Compound & Symmetry & System & Functional & Remark & Surface energy γ [J/m^2] \\
\hline
Ra2TeF2 & I4/mmm & (101) surface, 8.5 Å film & LAK & doubtful: it includes the strain energy of another functional's geometry & 0.5 \\
AlZn5Ag4 (110) & P4/mmm, no. 123 & d_slab = 7.9 Å & PET-MAD-S 1.6 (machine-learned potential) & - & 1.0 \\
Cd4MgS3Te2 (100) & I-4m2, no. 119 & d_slab = 6.5 Å & DFT (r2SCAN) & - & 0.4 \\
Ag3AuLa3 (100) & Imm2, no. 44 & d_slab = 5.6 Å & MACE-MPA-0 (machine-learned potential) & - & 0.8 \\